Calculated properties

The reaction [C2H3O2]* + MoCl5 → Cl* + [C2H3O2]MoCl4* at a full inhibitor layer of acetic acid (bound by AcOH + OH* → C2H3O2* + H2O; 5.7 per nm²), less one molecule per cell, on model of the native oxide film on cobalt, wurtzite CoO(0001) with bridging OH at a surface density of 5.7 nm⁻² (10 Pa gas pressure, 1.40 nm² cell) was studied in transition-state theory on HSE06-D3(BJ)//r2SCAN+rVV10 (remark: not checked against measurements; from a constrained structure, not a true saddle; its electronic state is in doubt; other bonds change too; the product can fall back, so it assumes a further step that takes 1 s; with estimated vibrations), where its log10 of the net rate per site in s⁻¹, ignoring competing reactions (250 °C) equals -9.9, its log10 of the net rate per site in s⁻¹, ignoring competing reactions (400 °C) equals -10.7 and its log10 of the net rate per site in s⁻¹, ignoring competing reactions (550 °C) equals -11.2.

Within transition-state theory on HSE06-D3(BJ)//r2SCAN+rVV10, the reaction O-H* + MoCl5 → O-MoCl4* + HCl at a full inhibitor layer of pivalic acid (bound by tBuCOOH + OH* → C5H9O2* + H2O; 2.8 per nm²) on amorphous SiO2 film surface with an areal OH density of 4.1/nm² (10 Pa gas pressure, 1.45 nm² cell) (remark: not checked against measurements; one patch of a glass that a learned potential made; the slab has a lower form; with estimated vibrations) is found to have a log10 of the net rate per site in s⁻¹, ignoring competing reactions (250 °C) of -10.4, a log10 of the net rate per site in s⁻¹, ignoring competing reactions (400 °C) of -8.2 and a log10 of the net rate per site in s⁻¹, ignoring competing reactions (550 °C) of -6.8.

The reaction [C4H10O3P]H* + Hf(NMe2)4 → [C4H10O3P]Hf(NMe2)3* + HNMe2 (Hf(NMe2)4 = tetrakis(dimethylamido)hafnium) at a full inhibitor layer of butylphosphonic acid (bound by BuPO3H2 + OH* → PC4H10O3* + H2O; 4.5 per nm²) on m-ZrO2(-111) hydroxylated with 4.5 bridging OH nm⁻² (10 Pa gas pressure, 1.33 nm² cell) was studied in transition-state theory on rev-vdW-DF2//r2SCAN+rVV10 (remark: not checked against measurements; a product has no bond to the surface, and might desorb; an unconfirmed saddle; other bonds change too; the reference layer relaxed to a lower form; the separated products may be too high; with estimated vibrations), where its log10 of the net rate per site in s⁻¹, ignoring competing reactions (150 °C) equals -5.7, its log10 of the net rate per site in s⁻¹, ignoring competing reactions (250 °C) equals -5.7 and its log10 of the net rate per site in s⁻¹, ignoring competing reactions (350 °C) equals -5.6.

The reaction Hf(NEtMe)4 → C12H31HfN4* + H* (by C-H scission; Hf(NEtMe)4 = tetrakis(ethylmethylamido)hafnium) at a full inhibitor layer of butylphosphonic acid (bound by BuPO3H2 → PC4H10O3* + ½ H2; 5.7 per nm²) on clean Ru(0001) surface (10 Pa gas pressure, 1.57 nm² cell) was studied in transition-state theory on rev-vdW-DF2//r2SCAN+rVV10 (remark: not checked against measurements; a structure isn't fully relaxed; a surface atom is drawn up, over an unknown barrier; from a constrained structure, not a true saddle; its electronic state is in doubt; the final products' energy is unknown; the inhibitors move aside, over an unknown barrier; the reference layer relaxed to a lower form; with estimated vibrations), where its log10 of the net rate per site in s⁻¹, ignoring competing reactions (150 °C) equals -106.1, its log10 of the net rate per site in s⁻¹, ignoring competing reactions (250 °C) equals -87.2 and its log10 of the net rate per site in s⁻¹, ignoring competing reactions (350 °C) equals -74.3.

Within transition-state theory on rev-vdW-DF2//r2SCAN+rVV10, the reaction Hf(NMe2)4 → C8H23HfN4* + H* (by C-H scission; Hf(NMe2)4 = tetrakis(dimethylamido)hafnium) at a full inhibitor layer of acetic acid (bound by AcOH → C2H3O2* + ½ H2; 6.7 per nm²) on clean Cu(111) surface (10 Pa gas pressure, 1.48 nm² cell) (remark: not checked against measurements; assumes that the H is carried off; the inhibitors move aside, over an unknown barrier; with estimated vibrations) is found to have a log10 of the net rate per site in s⁻¹, ignoring competing reactions (150 °C) of -16.9, a log10 of the net rate per site in s⁻¹, ignoring competing reactions (250 °C) of -14.7 and a log10 of the net rate per site in s⁻¹, ignoring competing reactions (350 °C) of -13.2.

Within transition-state theory on optB88-vdW//r2SCAN+rVV10, the reaction O-H* + AlMe2(OiPr) → O-AlMe2* + iPrOH (AlMe2(OiPr) = isopropoxodimethylaluminium) on model native oxide of Cu: Cu2O(100), bridging OH coverage 5.6 per nm² (10 Pa gas pressure, 1.43 nm² cell) (remark: r2SCAN+rVV10 missed its lab check on sticking probabilities; includes a rearrangement of the surface) is found to have a log10 of the net rate per site in s⁻¹, ignoring competing reactions (150 °C) of 4.4, a log10 of the net rate per site in s⁻¹, ignoring competing reactions (250 °C) of 4.3, a log10 of the net rate per site in s⁻¹, ignoring competing reactions (350 °C) of 4.3 and a log10 of the net rate per site in s⁻¹, ignoring competing reactions (450 °C) of 4.3.

Within transition-state theory on optB88-vdW//r2SCAN+rVV10, the reaction [C2H3O2]* + MoOCl4 → Cl* + [C2H3O2]MoOCl3* at a full inhibitor layer of acetic acid (bound by AcOH + OH* → C2H3O2* + H2O; 5.4 per nm²), less one molecule per cell, on amorphous Al2O3 film surface with an areal OH density of 7.2/nm² (10 Pa gas pressure, 1.11 nm² cell) (remark: not checked against measurements; one patch of a glass that a learned potential made; the product can fall back, so it assumes a further step that takes 1 s; the reference layer relaxed to a lower form; the slab has a lower form; with estimated vibrations) is found to have a log10 of the net rate per site in s⁻¹, ignoring competing reactions (250 °C) of -11.5, a log10 of the net rate per site in s⁻¹, ignoring competing reactions (400 °C) of -11.8 and a log10 of the net rate per site in s⁻¹, ignoring competing reactions (550 °C) of -12.0.

The reaction Ru(EtCp)2 → C14H17Ru* + H* (by C-H scission; Ru(EtCp)2 = bis(ethylcyclopentadienyl)ruthenium) at a full inhibitor layer of butanal (bound by butanal → C4H7O* + ½ H2; 4.0 per nm²), less one molecule per cell, on bare W(110) (1.48 nm² cell, gas at 10 Pa) was studied in transition-state theory on r2SCAN+rVV10 (remark: not checked against measurements; assumes that the H is carried off; with estimated vibrations), where its log10 of the net rate per site in s⁻¹, ignoring competing reactions (150 °C) equals 4.2, its log10 of the net rate per site in s⁻¹, ignoring competing reactions (250 °C) equals 3.7 and its log10 of the net rate per site in s⁻¹, ignoring competing reactions (350 °C) equals 3.1.

The reaction N-H* + Hf(NEtMe)4 → N-Hf(NEtMe)3* + HNEtMe (Hf(NEtMe)4 = tetrakis(ethylmethylamido)hafnium) at a full inhibitor layer of acetic acid (bound by AcOH + NH2* → C2H3O2* + NH3; 4.3 per nm²) on amorphous Si3N4 with 4.3 NH2 and 4.3 NH per nm² (1.16 nm² cell, gas at 10 Pa) was studied in transition-state theory on optB88-vdW//r2SCAN+rVV10 (remark: not checked against measurements; crowded by its periodic images; its edge-sharing tetrahedra may be unusually reactive; one patch of a glass that a learned potential made; the slab has a lower form; with estimated vibrations), where its log10 of the net rate per site in s⁻¹, ignoring competing reactions (150 °C) equals -16.7, its log10 of the net rate per site in s⁻¹, ignoring competing reactions (250 °C) equals -14.8 and its log10 of the net rate per site in s⁻¹, ignoring competing reactions (350 °C) equals -13.5.

Within transition-state theory on rev-vdW-DF2//r2SCAN+rVV10, the reaction GaCl3 → GaCl2* + Cl* at a full inhibitor layer of aniline (bound by aniline → C6H6N* + ½ H2; 2.6 per nm²), less one molecule per cell, on clean Mo(110) surface (10 Pa gas pressure, 1.54 nm² cell) (remark: not checked against measurements; from a constrained structure, not a true saddle; other bonds change too; the top may be a constrained point on the way into the layer; with estimated vibrations) is found to have a log10 of the net rate per site in s⁻¹, ignoring competing reactions (150 °C) of -1.4, a log10 of the net rate per site in s⁻¹, ignoring competing reactions (250 °C) of 1.4 and a log10 of the net rate per site in s⁻¹, ignoring competing reactions (350 °C) of 1.8.

Within transition-state theory on r2SCAN+rVV10, the reaction O-H* + HfCl4 → O-HfCl3* + HCl at a full inhibitor layer of ethanethiol (bound by EtSH + OH* → C2H5S* + H2O; 3.3 per nm²) on amorphous HfO2 film surface with an areal OH density of 6.7/nm² (10 Pa gas pressure, 1.19 nm² cell) (remark: not checked against measurements; from a constrained structure, not a true saddle; one patch of a glass that a learned potential made; the separated products may be too high; with estimated vibrations) is found to have a log10 of the net rate per site in s⁻¹, ignoring competing reactions (150 °C) of 4.1, a log10 of the net rate per site in s⁻¹, ignoring competing reactions (250 °C) of 4.1 and a log10 of the net rate per site in s⁻¹, ignoring competing reactions (350 °C) of 4.0.

Within transition-state theory on rev-vdW-DF2//r2SCAN+rVV10, the reaction O-H* + Hf(MeCp)2Me2 → O-Hf(MeCp)Me2* + MeCpH (Hf(MeCp)2Me2 = dimethylbis(methylcyclopentadienyl)hafnium) on amorphous Ta2O5 film surface with an areal OH density of 4.7/nm² (10 Pa gas pressure, 1.27 nm² cell) (remark: this method missed its lab check on sticking probabilities; one patch of a glass that a learned potential made; the slab has a lower form; with estimated vibrations) is found to have a log10 of the net rate per site in s⁻¹, ignoring competing reactions (150 °C) of -2.9, a log10 of the net rate per site in s⁻¹, ignoring competing reactions (250 °C) of -2.8, a log10 of the net rate per site in s⁻¹, ignoring competing reactions (350 °C) of -2.7 and a log10 of the net rate per site in s⁻¹, ignoring competing reactions (450 °C) of -2.7.

The reaction MoCl5 → MoCl4* + Cl* on bare WC(0001), ending in W (0.88 nm² cell, gas at 10 Pa) was studied in transition-state theory on rev-vdW-DF2//r2SCAN+rVV10 (remark: this method missed its lab check on sticking probabilities; a lower, reacted state exists; an upper limit; no saddle was found; the adsorbed molecule has a nearly broken bond), where its log10 of the net rate per site in s⁻¹, ignoring competing reactions (150 °C) equals 4.2, its log10 of the net rate per site in s⁻¹, ignoring competing reactions (250 °C) equals 4.1, its log10 of the net rate per site in s⁻¹, ignoring competing reactions (350 °C) equals 4.1 and its log10 of the net rate per site in s⁻¹, ignoring competing reactions (450 °C) equals 4.1.

Within transition-state theory on rev-vdW-DF2//r2SCAN+rVV10, the reaction [C2F3O2]* + Ru(EtCp)2 → EtCp* + [C2F3O2]Ru(EtCp)* (Ru(EtCp)2 = bis(ethylcyclopentadienyl)ruthenium) at a full inhibitor layer of CF3COOH (bound by CF3COOH → C2O2F3* + ½ H2; 5.6 per nm²) on bare TiN(100) (1.78 nm² cell, gas at 10 Pa) (remark: not checked against measurements; from a constrained structure, not a true saddle; the final products' energy is unknown; with estimated vibrations) is found to have a log10 of the net rate per site in s⁻¹, ignoring competing reactions (150 °C) of -89.7, a log10 of the net rate per site in s⁻¹, ignoring competing reactions (250 °C) of -72.8 and a log10 of the net rate per site in s⁻¹, ignoring competing reactions (350 °C) of -61.2.

The reaction N-H* + PH2(tBu) → N-PH(tBu)* + H2 (PH2(tBu) = (tert-butyl)phosphine) on amorphous Si2N2O surface model with NH2, OH and NH groups at respective areal densities of 1.7, 3.4 and 3.4 nm⁻² (10 Pa gas pressure, 1.18 nm² cell) was studied in transition-state theory on HSE06-D3(BJ)//r2SCAN+rVV10 (remark: r2SCAN+rVV10 missed its lab check on sticking probabilities; its edge-sharing tetrahedra may be unusually reactive; one patch of a glass that a learned potential made; the slab has a lower form; with estimated vibrations), where its log10 of the net rate per site in s⁻¹, ignoring competing reactions (150 °C) equals -21.8, its log10 of the net rate per site in s⁻¹, ignoring competing reactions (250 °C) equals -17.7, its log10 of the net rate per site in s⁻¹, ignoring competing reactions (350 °C) equals -15.0 and its log10 of the net rate per site in s⁻¹, ignoring competing reactions (450 °C) equals -12.9.

Within transition-state theory on optB88-vdW//r2SCAN+rVV10, the reaction O-H* + Ru(EtCp)2 → O-Ru(EtCp)* + EtCpH (Ru(EtCp)2 = bis(ethylcyclopentadienyl)ruthenium) at a full inhibitor layer of butylphosphonic acid (bound by BuPO3H2 + OH* → PC4H10O3* + H2O; 1.4 per nm²), less one molecule per cell, on W native oxide, modeled as a-WO3 with 4.1 OH/nm² (10 Pa gas pressure, 1.46 nm² cell) (remark: not checked against measurements; from a constrained structure, not a true saddle; one patch of a glass that a learned potential made; the separated products may be too high; with estimated vibrations) is found to have a log10 of the net rate per site in s⁻¹, ignoring competing reactions (150 °C) of -2.7, a log10 of the net rate per site in s⁻¹, ignoring competing reactions (250 °C) of 1.4 and a log10 of the net rate per site in s⁻¹, ignoring competing reactions (350 °C) of 2.3.